Simulation summary

Calculations on a neutral Se antisite on the Ga site (Se_{Ga}) in Ga₂Se₃ in I4₁md, #109 (40-atom cell) with SOGGA yield a net spin moment of the cell of 0.999 μB and a largest spin moment on one atom of 0.282 μB.
Calculations on the (100) facet of LaRhNiP₂ in P4/nmm, #129 (10.2 Å film) with r²SCAN+rVV10 yield a work function of 3.93 eV.
Calculations on Al replacing vanadium (Al_{V}) in palmierite-type Sr₃V₂O₈ (12.5% Al) with PBEsol (remark: doubtful: the cell's symmetry or starting geometry may have kept it from a lower structure) yield a largest spin moment on one atom of 0.468 μB.
With PBEsol, we obtain for the (110) facet of Mg₅Ag₄Zn in P4/mmm, #123 (9.4 Å film) (remark: doubtful) a work function of 4.04 eV.
With MACE-MPA-0 (machine-learned potential), we obtain for SrBi₂HfS₄O₂ in P1, #1 a volume of 24.2 Å³ per atom.
With rVV10+SOC, we obtain for the (001) facet of NbVB in I4/mmm, #139 (19.5 Å film) a surface energy of 3.29 J/m².
Calculations on a sheet of GeO in Pca21 (2 layers) with LDA yield an electron affinity of 2.95 eV.
With PET-OMAD-S (machine-learned potential), we obtain for a neutral Ti monovacancy (V_{Ti}) (12-fold site) in Ti₂As in P31m, #157 (54-atom cell, As-rich) a formation energy of -0.02 eV.
With HSE06, we obtain for the (100) facet of CsAgCdTe₂ in I4̄m2, #119 (6.8 Å film) a calculated band gap of 0.96 eV.
Calculations on a slab cut parallel to the (101) plane of BaRu₂As₂ (about 8 Å thick (on the ordered crystal's own axes)) with r2SCAN yield a density of states within about 0.2 eV of the Fermi level of 0.820 states/eV per atom.
Calculations on the (0001) surface of Fe4Co3 in R-3m (11.3 Å film) with MEAM (force field) yield a surface energy of 2.60 J/m².
With SevenNet-l3i5 (machine-learned potential), we obtain for the (100) facet of CrN in I4/m, #87 (11.2 Å film) a surface energy of 0.81 J/m².